Calculated properties

## TaNbWS6 (tantalum niobium tungsten sulfide) [Cm], two-dimensional structure, 2 layers
r²SCAN+rVV10 results
remark: doubtful
electron affinity: 5.91 eV

## ferroselite (iron diselenide), (010) slab, 8.7 Å film
r²SCAN+rVV10 results
remark: doubtful
electron affinity: 5.03 eV

## alpha-lead fluoride [Pnma], (010) slab, 7.7 Å film
GGA-PBE results
electron affinity: 1.98 eV

## B1 yttrium nitride, (110) slab, 10.3 Å film
GGA-PBE results
electron affinity: 2.29 eV

## Sn2STe [R-3m], (11-20) slab, 4.3 Å film
GGA-PBEsol results
electron affinity: 3.70 eV

## Li2ClF [P4/mmm], (110) slab, 21.2 Å film
GGA-PBEsol results
electron affinity: 1.19 eV

## Al3P2As [P3m1], (11-20) slab, 9.8 Å film
HSE results
electron affinity: 4.50 eV

## MoSSe [P-3m1], two-dimensional structure, 1 layer
optB88-vdW results
remark: doubtful
electron affinity: 3.96 eV

## yttrium orthoaluminate [R-3c], (11-20) slab, 7.9 Å film
GGA-PBEsol results
electron affinity: 2.49 eV

## Sc5InN6 (scandium indium nitride) [C2/m], (100) slab, 6.8 Å film
r²SCAN results
electron affinity: 2.65 eV

## SnGe2O6 [C2/c], (001) slab, 7.9 Å film
r²SCAN results
electron affinity: 5.85 eV

## wolframite-type scandium tantalate, (001) slab, 5.1 Å film
GGA-PBEsol results
electron affinity: 3.76 eV

## monoclinic silver carbonate, (001) slab, 15.0 Å film
HSE06@PBE results
electron affinity: 5.15 eV

## Au2O3 [Fdd2], (010) surface, 6.4 Å film
GGA-PBE results
electron affinity: 6.22 eV

## BiSb3Te2Se4, two-dimensional structure
GGA-PBE results
remark: doubtful
electron affinity: 4.89 eV

## cooperite (platinum(II) sulfide), (101) slab, 15.3 Å film
GGA-PBEsol results
electron affinity: 5.22 eV

## Al2CTe [R3m], (11-20) surface, 5.4 Å film
LDA results
electron affinity: 4.28 eV

## 3R-WS2 [R3m], sheet, 1 layer
PBE0@PBE results
electron affinity: 3.16 eV

## Mg2STe [P3m1], (11-20) slab, 10.7 Å film
LDA results
electron affinity: 3.29 eV

## Al2PAs [P3m1], (11-20) slab, 5.9 Å film
GGA-PBE results
electron affinity: 4.46 eV

## B1 zinc oxide, (001) slab, 8.5 Å film
GGA-PBEsol results
electron affinity: 4.38 eV
experimental value: ZnO (wurtzite, P63mc): electron affinity 4.35 eV

## orthorhombic magnesium silicon nitride [Pna21], (010) slab, 9.7 Å film
HSE06@PBE results
electron affinity: 2.25 eV

## ThOSe [P4/nmm], (100) surface, 6.0 Å film
r²SCAN+rVV10 results
electron affinity: 2.59 eV

## BiSbSeTe2 [R3m], two-dimensional structure, 1 layer
LDA results
remark: doubtful
electron affinity: 4.59 eV